First-principles data

[rev-vdW-DF2] HfSnSe2Te2 (space group P3m1), Sb substituting for Te (next to 3 Hf), 1 in 8: near-Fermi-level density of states (DOS, window half-width ≈ 0.4 eV) = 0.408 states/eV per atom
[DFT-PBEsol] Ti2Ni2Cu2InAl (space group P-4m2), neutral titanium vacancy (14-fold site), 32-atom simulation cell: near-Fermi-level density of states (DOS, window half-width ≈ 0.4 eV) = 0.562 states/eV per atom